Within RPBE ΔSCF on r²SCAN+rVV10 geometries, a surface Ti atom (bonded to 5 N, and to N of the adsorbate; 0.1 Å below the adsorbate-free surface's top heavy atom; one of 2 alike) beside intact adsorbed SiMe2(NMe2)2 on pristine TiN (100) facet (0.86 nm⁻² coverage) (remark: its lab check passed, but had no case like this; its calibration, in a metal, may not carry over; the hole is probably overscreened in this small cell) is found to have a BE(Ti 2p3/2) relative to the Fermi edge with single-line experimental calibration of 454.88 eV.